According to ωB97X-D3(BJ), gaseous Zr(OMe)4(OMe2)⁻ (doublet, in loosely held pieces, anion of: (dimethyl ether)tetramethoxozirconium) has a shortest d(Zr–O) of 2.021 angstrom.